| crystal | case | theory | remark | EIS relative to neutral DB + H2(g) [eV] | TS energy referenced to the separated reactants, neutral dangling bond and gas-phase H2 [eV] | total-energy change from separated reactants to separated products [eV] |
|---|---|---|---|---|---|---|
| a Si dangling bond (backed by three N) near the interface of Si3N4 on GaN(1-100) | 5.0 Å into the amorphous Si3N4 from interface 2, total charge 0, reaction: Si• + H2 → Si-H + H | LC-ωPBE | one path at one site in one model; the bonds that change differ from those named; the released atom ends up bonded, not free; an end point may not be fully relaxed; not checked against measurements | 0.64 | 1.08 | 0.65 |